HfGe2O6 (space group P-31m)
functional: r²SCAN
mass density: 7.49 g/cm³
signed distance to the hull of all other phases (positive above): 27 meV atom⁻¹
crystal binding energy relative to isolated atoms: 5.91 eV atom⁻¹

La3Ni2B2N3 (space group I4/mmm)
functional: r2SCAN+rVV10
mass density: 7.11 g/cm³
signed distance to the hull of all other phases (positive above): 7 meV atom⁻¹
crystal binding energy relative to isolated atoms: 6.12 eV atom⁻¹
DOS at E$_{F}$: 0.35 per eV per atom
observed: density = 6.942 g/cm³ (tetragonal, calculated from X-ray cell)

CoMnO4 (space group Pmc21)
functional: r2SCAN+U+rVV10
mass density: 4.84 g/cm³
signed distance to the hull of all other phases (positive above): 145 meV atom⁻¹

Bi$_{8}$Mn$_{16}$Ni$_{3}$Zn (space group P422)
functional: r²SCAN
mass density: 8.46 g/cm³
signed distance to the hull of all other phases (positive above): 27 meV atom⁻¹
crystal binding energy relative to isolated atoms: 3.12 eV atom⁻¹
DOS at E$_{F}$: 0.21 per eV per atom